Simulation summary

HfZrRu2N4 (space group P2/m) | LDA | theoretical band gap: 0.21 eV
La2AgAuO4 (space group P-1), 1:1 superlattice | DD-RSH-CAM | theoretical band gap: 3.82 eV
Co2V2Se3S3 (space group P-1), 2:2 superlattice | HSE06 (remark: doubtful) | theoretical band gap: 0.35 eV
BSe, sheet, two layers, parallel, Se over B | N12-SX | theoretical band gap: 3.34 eV
In2Al2PNSb2 (space group Pmm2), 1:1 superlattice | HSE06 | theoretical band gap: 0.00 eV
CsScTe2 (space group R-3m) | HSE06 | theoretical band gap: 1.60 eV
NiAuCuIn (space group P42/mmc) | HSE06 | theoretical band gap: 0.00 eV
Zn2C3 (space group C2/m) | HSEsol | theoretical band gap: 1.13 eV
BiSbO4 (bismuth antimonate) (space group I41/a) | LDA | theoretical band gap: 2.36 eV
LaNb2Si2C (space group P4/mmm) | OFR2 | theoretical band gap: 0.00 eV
Cu2C2N2SeS (space group Pm), 1:1 superlattice | RS-DDH | theoretical band gap: 3.85 eV
VMo2Si3C6 (space group P3m1) | r2SCAN | theoretical band gap: 0.00 eV